First-principles data

CH2CC on Ru(0001) with 3.9 preadsorbed CN per nm², slab area 1.02 × 10⁻¹⁴ cm² per cell by rev-vdW-DF2 (remark: this method missed its lab check on clean surfaces; the layer rearranges into a higher form than its reference, and a lower one may exist) => formation energy relative to CH4(g) and H2(g) 3.43 eV, weakening of adsorption relative to the clean surface (positive if weaker) 0.44 eV
an isolated pair of neutral Ni and La atoms, lowest electronic state found, relative to the separate atoms by scalar-relativistic r²SCAN (remark: not checked against measurements) => interaction energy ΔE_int at 0.3 Å 9457.5 eV, interaction energy ΔE_int at 0.35 Å 6347.2 eV, interaction energy ΔE_int at 0.4 Å 4436.2 eV, interaction energy ΔE_int at 0.45 Å 3111.4 eV, interaction energy ΔE_int at 0.5 Å 2216.5 eV, interaction energy ΔE_int at 0.6 Å 1210.0 eV
nitrogen substituting for oxygen in amorphous InGaZnO4 generated with a cooling rate of 270 K/ps, O site with Ga–O = 1.84 Å, Zn–O = 2.05, 2.18 Å and In–O = 2.14 Å before defect formation by r2SCAN meta-GGA (remark: a learned potential made the glass; not checked against measurements, and a related check on crystals missed; a single hole may be bound too weakly; one site in one model; the holes would rather be in the valence band) => (+/0) donor level below the conduction band 1.38 eV, (+/0) donor level above the valence band -0.15 eV
amorphous oxide of In and Zn in the atomic ratio 1:5, Zn atom (bonded to 4 O at 1.94 to 2.06 Å) (the lower in coupling of 2 such), quenched sample no. 2, free of defects by HSE06 on r²SCAN geometries (remark: such values missed their lab check; a learned potential made the glass) => ⁶⁷Zn quadrupolar coupling constant C_Q 15.4 MHz
hafnon (hafnium silicate), V_Si-V_O complex, charge -1, spin 1/2, about C1 symmetry, nucleus: Si with 4 O at 1.62 to 1.63 Å, 3.74 Å from the atom with the most spin by r²SCAN on HSE06 geometries (remark: this charge is never the stable one) => net spin within the atom's Voronoi cell 0.010 electrons
monoclinic hafnium oxide (P2_1/c, No. 14), N_i-Nb_Hf complex, charge +4, C1 symmetry, local vibrational mode: the 2nd highest of 2 by RPBE at r²SCAN's lattice (remark: its lab check passed, but had no case like this; may lie within the host's longitudinal optical band) => vibrational frequency in the harmonic approximation 838 1/cm
arsenic triselenide (C2/m, No. 12), B_As, 4i lattice site, nearest-neighbour shell of 6 Se atoms, mean separation 2.69 Å by HSE06 hybrid DFT => nearest-neighbour B–Se distance, charge state 0 2.05 Å, off-center distance of the B dopant, charge state 0 0.81 Å, nearest-neighbour B–Se distance, charge state -2 2.04 Å, off-center distance of the B dopant, charge state -2 0.83 Å
hydroxylated α-cristobalite SiO2(101) (single silanols, 4.9 OH/nm²), Si atom (in C3H9OSi; bonded to O and 2 C, and to O of the surface) of the adsorbed product of the step O-SiMe3* + H2O2 → O-SiMe2(OMe)* + H2O (earlier: SiMe3(NMe2) binds at O-H and loses NMe2 as HNMe2), adsorbed at a surface density of 0.61 × 10¹⁴ per cm² by PBEsol ΔSCF on r²SCAN+rVV10 geometries (remark: its lab check passed, but had no case like this; the product may have lower forms) => BE(Si 2p3/2) relative to E_vac of the surface prior to adsorption (single-line experimental calibration) 107.22 eV, Si 2p3/2 binding energy shift relative to the substrate peak -1.18 eV
wurtzite GaN (P63mc), interstitial O, charge -2, atom: N with 4 Ga at 1.88 to 2.02 Å, 2.5 Å from the defect by r²SCAN ΔSCF (remark: such values missed their lab check) => binding-energy shift of the N 1s photoemission peak from its position in the defect-free material -1.49 eV, initial-state term of ΔE_B(N 1s) (defective minus perfect crystal) -1.49 eV, final-state contribution to the N 1s core-level shift relative to the perfect crystal 0.00 eV
gaseous BH3(thf), name: trihydrido(tetrahydrofuran)boron by B2GP-PLYP-D3(BJ)//ωB97X-D3(BJ) (remark: not checked against measurements; the ion is at best metastable; a dipole-bound anion wouldn't show in this basis) => adiabatic electron affinity (optimised anion fragmented but still loosely held together) -0.56 eV
interstitial H in amorphous In-Ga-Zn oxide (In:Ga:Zn = 10:1:1), mean over samples by r²SCAN + transition-state theory (remark: a learned potential made the glass; the activation energy is too high, to judge by measurements) => activation energy of the defect's diffusivity at charge +1, 100 to 400 °C 1.33 eV
alpha-alumina, Os_Al, net spin moment: 1 μB for charge 0, 0 μB for charge -1 by r2SCAN meta-GGA (remark: this method missed its lab check) => (0/-) acceptor level above the valence band 4.21 eV, (0/-) acceptor level below the conduction band 2.94 eV
CH2CH(a) → CH2C(a) + H(a) on the W(110) facet by harmonic transition-state theory on optB88-vdW//rev-vdW-DF2 (remark: the same calculation in rev-vdW-DF2 missed its lab check on barriers) => log10 of the forward rate coefficient in s⁻¹ at 200 °C 7.1, log10 of the forward rate coefficient in s⁻¹ at 300 °C 8.3, log10 of the forward rate coefficient in s⁻¹ at 400 °C 9.1, log10 of the site-normalized backward rate constant in s⁻¹ at unit coverages, 300 °C 5.8
charge-compensated Gd-doped tetragonal HfO2 (P42/nmc) with Gd on 12.5% of cation sites and vacancies on 3.12% of O sites, epitaxially strained to the (001) plane of the polar phase at +2% biaxial strain, in its own lowest-energy orientation, single Hf28Gd4O62 SQS by DFT-LDA (remark: not checked against measurements; the tetragonal cell is distorted, and is tetragonal only on average) => shortest cell edge in the pseudocubic setting 5.034 Å, intermediate pseudocubic lattice parameter 5.124 Å, longest pseudocubic axis 5.302 Å
host Zn-O bond close to the interface of an amorphous HfO2 film on amorphous InGa3Zn2O8, 0.3 Å into the amorphous HfO2 from interface 1, total charge 0, reaction: Zn-O + H2O → Zn-OH + H-O by HSE06 hybrid DFT (remark: one path at one site in one model; an end point may not be fully relaxed; not checked against measurements) => E_a,fwd 1.12 eV
SiH(CH3)3(a) → Si(CH3)3(a) + H(a) on the Cu(111) facet by harmonic transition-state theory on optB88-vdW//rev-vdW-DF2 (remark: the same calculation in rev-vdW-DF2 missed its lab check on barriers) => log10 of the forward rate coefficient in s⁻¹ at 200 °C 8.7, log10 of the forward rate coefficient in s⁻¹ at 300 °C 9.3, log10 of the forward rate coefficient in s⁻¹ at 400 °C 9.7, log10 of the site-normalized backward rate constant in s⁻¹ at unit coverages, 300 °C 9.6, log10 of the reaction probability per gas-surface collision at 300 °C -0.9
baddeleyite (zirconia), C_O, charge -2, on the O site with 4 Zr at 2.15 to 2.27 Å, atom: C with 4 Zr at 2.12 to 2.17 Å and 3 O at 2.64 to 2.73 Å, part of the defect by r²SCAN ΔSCF (remark: such values missed their lab check; less sure, as charge may have moved towards the hole) => C 1s BE shift referenced to the C_i defect with charge +4 -12.02 eV, final-state component of the C 1s CLS (vs. C_i with q = +4) -1.62 eV
the reaction Ni(CH2CHCH2)* → Ni(CH2CHCH)* + H* on Al/Ni-terminated NiAl(110) precovered with 6.4 Al(CH3) per nm², 0.94 nm² cell by RPBE//rev-vdW-DF2 (remark: the layer rearranges into a higher form than its reference, and a lower one may exist) => intrinsic activation energy of the surface step, from the adsorbed reactant 1.20 eV, transition-state energy relative to that on the clean surface, both referenced to the gas phase 0.91 eV
(111) face of bare gold, ordered monolayer of the thiol C18H38S (R-SH → RS* + ½ H2, R = octadecyl), 1-molecule cell, 4.58 molecules/nm² by BEEF-vdW on rev-vdW-DF2 geometries (remark: this kind of calculation missed its lab check; without the metal adatoms that real thiolates bind; such changes were mostly too negative; without the herringbone reconstruction) => work function shift ΔΦ on coating -1.21 eV
the gas-phase dissociative electron attachment e⁻ + SnHEt2 → SnEt2 + H⁻ by PBE0-D3(BJ)//ωB97X-D3(BJ) (remark: not checked against measurements) => minimum energy thermochemically required for the reaction at 0 K 1.39 eV
gas-phase dissociative ionization e⁻ + RhCp(CO)(PMe3) → RhCp(PMe3)⁺ + CO + 2 e⁻ by r²SCAN-D4//ωB97X-D3(BJ) (remark: not checked against measurements) => minimum energy thermochemically required for the reaction at 0 K 8.49 eV
gas-phase dissociative ionization e⁻ + SiBr(OMe)2 → Si(OMe)2 + Br⁺ + 2 e⁻ by CCSD(T)//ωB97X-D3(BJ) (remark: not checked against measurements) => minimum energy thermochemically required for the reaction at 0 K 13.65 eV
amorphous In-Ga-Zn oxide (In:Ga:Zn = 4:2:3), O atom (bonded to 2 Ga and 1 Zn; 2.61 Å from the defect) at an O vacancy holding one H (charge -1; as H on metal; the missing O was bonded to 2 In and 1 Ga; nearest metals Ga at 1.7 Å, In at 2.1 Å, Zn at 2.7 Å, In at 3.4 Å and Zn at 3.5 Å) by HSE06 on r²SCAN geometries (remark: such values missed their lab check; a learned potential made the glass; it may ionize in a larger cell; metals trap two of the electrons, and in HSE06 such forms are almost never as stable as charge +1; includes a lasting rearrangement of the glass) => ¹⁷O quadrupolar coupling constant C_Q 4.00 MHz
Si(100)-(2×1), with one H on each dimer atom, surface Si atom (bonded to H and 2 Si, and to Br of the adsorbate; level with the adsorbate-free surface's top heavy atom; one of 2 alike) beside reacted Br2 (split into 2 × Br (on Si)), coverage 0.85 per nm² by r²SCAN+rVV10 (remark: other products may be lower) => internuclear distance of the silicon-hydrogen bond 1.48 Å, internuclear distance of the silicon-silicon bond 2.33 Å, Si–Br bond length to the adsorbate 2.24 Å